Simulation summary

Formula & System & Functional & Remark & Result \\
\hline
monolayer of MoS2 & one impact of a neutral 25 eV Ar atom, incident along the normal, aimed at a point 0.1 Å from the highest atom, which is S, on a line that passes 0.10 Å from S at the top and 1.73 Å from Mo 1.6 Å below the top, slab at 0 K & DFT (r2SCAN) & not checked against measurements; one trajectory, not a mean & ΔE from the pre-impact slab and free projectile to the relaxed slab and everything that left it, at rest 5.81 eV \\
initially bare Si(100), with buckled dimers (p(2×2)), after adding 13.5 F per nm² & one impact of a neutral 25 eV Cl atom, incident along the normal, aimed at a point 0.1 Å from the highest Si atom, on a line that passes 1.30 Å from F 0.8 Å above the top and 1.50 Å from F 0.6 Å above the top, slab at 0 K & PBEsol on r2SCAN geometries & not checked against measurements; one trajectory, not a mean & irreversible energy change: relaxed slab with the Cl and all ejecta at rest, over the untouched slab and the free projectile -0.30 eV \\
bare amorphous Al2O3 & one impact of a neutral 35 eV Ar atom, incident along the normal, aimed at a point 0.1 Å from the middle of the widest gap between the top atoms, on a line that passes 0.60 Å from O 1.6 Å below the top and 1.78 Å from Al 1.7 Å below the top, slab at 0 K & r2SCAN+rVV10 on r2SCAN geometries & not checked against measurements; one trajectory, not a mean; a learned potential made the glass & ΔE from the pre-impact slab and free projectile to the relaxed slab and everything that left it, at rest 2.04 eV \\
fluorinated monoclinic HfO$_2$ ($\bar{1}$11) with 18.3 fluorine atoms per square nanometre, after 4.6 replacements per square nanometre of an O atom by 2 fluorine atoms & one impact of a neutral 50 eV Ar atom, incident along the normal, on a line that passes 0.85 Å from F 2.1 Å below the top and 1.61 Å from Hf 2.9 Å below the top, slab at 0 K & RPBE on r2SCAN geometries & not checked against measurements; one trajectory, not a mean; too near zero to tell its sign & ΔE from the pre-impact slab and free projectile to the relaxed slab and everything that left it, at rest 0.06 eV \\
free h-BN monolayer in vacuum & one impact of a neutral 50 eV Ar atom, incident at 30° from the normal, on a line that passes 1.61 Å from B at the top and 0.39 Å from N at the top, slab at 0 K & PBEsol on r2SCAN geometries & not checked against measurements; one trajectory, not a mean & ΔE from the pre-impact slab and free projectile to the relaxed slab and everything that left it, at rest 13.11 eV \\
β-Si3N4(0001) with 6.0 NH2 and 6.0 NH per nm², after 4.0 exchanges per nm² of NH2 for F & one impact of a neutral 50 eV Ar atom, incident along the normal, on a line that passes 1.43 Å from F 0.2 Å below the top and 1.64 Å from H 0.8 Å below the top, slab at 0 K & PBEsol on r2SCAN geometries & not checked against measurements; a longer run might end differently; one trajectory, not a mean & irreversible energy change: relaxed slab with the Ar and all ejecta at rest, over the untouched slab and the free projectile 9.55 eV \\
Cl/Si$_{0.5}$Ge$_{0.5}$(100)-(2×1) at a coverage of 1 Cl per dimer atom & one impact of a neutral 50 eV Kr atom, incident along the normal, on a line that passes 0.53 Å from Cl 2.0 Å above the top and 1.22 Å from Ge at the top, slab at 0 K & DFT (r2SCAN) & not checked against measurements; the slab is thin for this impact; a longer run might end differently; one trajectory, not a mean & ΔE from the pre-impact slab and free projectile to the relaxed slab and everything that left it, at rest 5.30 eV \\